Computed values

Q: What does LAK on r²SCAN geometries give for a Zn atom (bonded to 4 O; 3.71 Å from the defect) at an O vacancy holding two H (charge 0; as two H on metals; the missing O was bonded to 3 Zn; nearest metals Zn at 1.6 Å, Zn at 2.1 Å, Zn at 2.3 Å, Zn at 3.1 Å and In at 3.7 Å) in amorphous InGaZnO4 generated with a cooling rate of 270 K/ps (remark: such values missed their lab check; a learned potential made the glass)?
A: The C_Q(⁶⁷Zn) is -26.1 MHz.